Computed values

At the r²SCAN level, cubic Mg₂₆CoO₂₇ (space group Fm-3m) (remark: the magnetic order is undecided) shows a largest site-resolved magnetic moment of 2.55 μ_B and a μ0M of 0.07 T.
According to r²SCAN, CuMg26O27 (space group I4/mmm) (remark: the magnetic order is undecided) has a largest site-resolved magnetic moment of 0.68 μ_B and a μ0M of 0.02 T.
At the r²SCAN+rVV10 level, orthorhombic CeOs₂B₂ (space group Fddd) (remark: the magnetic order is undecided) shows a largest site-resolved magnetic moment of 0.46 μ_B, a μ0M of 0.06 T, a magnitude of the spin polarisation of the Fermi-level density of states of 65 % and an energy gain of the FM state over the most stable alternative spin configuration of 3 meV per magnetic atom.